When vanadium at the Ta position in Ta₂RhC (R3̄m) (1 in 14) is calculated with r2SCAN+SOC (remark: doubtful: it includes the strain energy of another functional's geometry), the substitution energy is 0.23 eV.
When a film with its surfaces parallel to the (100) planes of RuAl₈ (about 13 Å thick ({110} on the underlying cubic axes), with Ga for the outermost Al) is calculated with N12, the mean density of states in a window of roughly ±0.2 eV centred on EF is 0.446 states/eV per atom.
We ran LDA on a film with its surfaces parallel to the (110) planes of ScIrGa₂ (about 8 Å thick (on the ordered crystal's own axes), with Mg for the outermost Sc) and found that its workfunction is 4.07 eV.
We ran PBEsol on the (110) facet of AuPb₃ (I4̄2m) (8.5 Å film) (remark: doubtful) and found that its mean density of states in a window of roughly ±0.2 eV centred on EF is 0.598 states/eV per atom.
When the (110) surface of Mg4Ag5Sn (P4/mmm) (4.8 Å film) is calculated with r2SCAN, the surface energy per unit area is 0.71 J/m2.
We ran r2SCAN on Zr3Ta3Al2C4 (P3m1) and found that its mean density of states in a window of roughly ±0.4 eV centred on EF is 0.305 states/eV per atom.
We ran SevenNet-0 (machine-learned potential) on a neutral Vac_Al center in Zr₃CuAl₃Ge₂ (P6̄2m) (27-atom cell, from the pure elements) and found that its defect formation enthalpy ΔHf is 1.19 eV.
We ran PET-OMat-S (machine-learned potential) on the (110) surface of IrCoPtAl (P4mm) (7.8 Å film) and found that its surface energy per unit area is 1.97 J/m2.